Simulation summary

rev-vdW-DF2 predicts that the CH3CH2CH2CH2* → CH3CH2CH2CH* + H* step on the (101) face of Al/Cu-terminated θ-CuAl2 (remark: not checked against measurements) has a ΔE of reaction with adsorbates at infinite separation of 0.56 eV.
r2SCAN+rVV10//rev-vdW-DF2 gives the surface reaction CH3CH(CH)N_ads → CH3C(CH)N_ads + H_ads on CoSi2(110), Co/Si termination (remark: not checked against measurements) a ΔE of reaction with adsorbates at infinite separation of -0.18 eV.